Computed values

| compound | symmetry | functional | remark | result |
|---|---|---|---|---|
| K3NdS6Tb2 | C2/m, monoclinic | hybrid DFT (HSE06) | 4f levels left out | computed least direct gap 3.54 eV |
| CrXeF6 | P21/c | hybrid DFT (HSE06) | - | computed least direct gap 3.46 eV; computed band gap with spin-orbit coupling 3.44 eV |
| F6Tl3V | R-3m, rhombohedral | GW (G0W0@r²SCAN) | - | computed least direct gap 4.19 eV; distance between the two spins' valence tops 2.77 eV; distance between the two spins' conduction bottoms 0.00 eV; quasiparticle weight at valence top 0.73; quasiparticle weight at conduction bottom 0.72 |
| AgCl8CsV2 | P-3, trigonal | hybrid DFT (HSE06) | - | computed least direct gap 3.26 eV |
| AgLaSSe | R-3m, rhombohedral | hybrid DFT (HSE06) | - | computed least direct gap 2.63 eV; computed band gap with spin-orbit coupling 2.54 eV |
| Al2CS | I-42d, tetragonal | hybrid DFT (HSE06) | - | computed least direct gap 2.52 eV; computed band gap with spin-orbit coupling 2.51 eV |
| Ba4Zr3O10 | I4/mmm | GW (G0W0@r²SCAN) | - | computed least direct gap 5.45 eV; quasiparticle weight at valence top 0.76; quasiparticle weight at conduction bottom 0.82; computed band gap with spin-orbit coupling 5.22 eV; computed least direct gap with spin-orbit coupling 5.43 eV |
| C7H9ClN4O | P-1, triclinic | hybrid DFT (HSE06) | - | computed least direct gap 4.27 eV; computed band gap with spin-orbit coupling 4.20 eV |
| AgCl6LiMn | P-31c, trigonal | hybrid DFT (HSE06) | - | computed least direct gap 0.99 eV |
| Br4Cl4CrLi5 | Cmmm, orthorhombic | r²SCAN+U | - | computed least direct gap 2.41 eV |
| C4H5N3 | C2/c, monoclinic | r²SCAN+rVV10 | - | computed least direct gap 2.99 eV |
| Ca[B(OH)4]2·2H2O | P2/c | hybrid DFT (HSE06) | - | computed least direct gap 7.52 eV; computed band gap with spin-orbit coupling 7.52 eV |